First-principles data

CaH4SeO6 in C2/c, neutral O vacancy (next to 1 Se), 24-atom cell, from the pure elements by LAK (remark: doubtful: it includes the strain energy of another functional's geometry) => energy of formation 1.4 eV
Zr₂InGa₂ in P4/mbm, neutral interstitial Zr (Zrᵢ), 30-atom supercell, referenced to the pure elements by SevenNet-l3i5 (machine-learned potential) => energy of formation -0.6 eV
RhZn₁₅ in P312, neutral Zn vacancy (V_Zn) (site 2 of 5), 48-site supercell, μ_Rh at the Rh-rich limit by r2SCAN => energy of formation 0.1 eV
Pb₃SnSSe₃ in Amm2, neutral antisite S on the Sn sublattice (S_Sn), 32-atom supercell, referenced to the pure elements by r2SCAN => energy of formation 2.1 eV
Zr₂Sn₂S₃Se₅ in P3m1, neutral antisite Sn on the Se sublattice (Sn_Se) (site 5 of 5), 36-atom supercell, referenced to the pure elements by r2SCAN (remark: doubtful: it includes the strain energy of another functional's geometry) => energy of formation 3.8 eV
InAlAsSb in Cm, neutral As vacancy (V_As) (site 3 of 4), 32-atom supercell, referenced to the pure elements by BEEF-vdW (remark: doubtful: it includes the strain energy of another functional's geometry) => energy of formation 2.4 eV
Sr2LaInTe4 in P2/m, neutral Sr vacancy (site 2 of 2), 32-atom cell, from the pure elements by HSE06 (remark: doubtful: it includes the strain energy of another functional's geometry) => energy of formation 4.1 eV
W2Ru3Co3 in P-6m2, neutral Co vacancy, 24-atom cell, from the pure elements by mBEEF (remark: doubtful: it includes the strain energy of another functional's geometry) => energy of formation 2.4 eV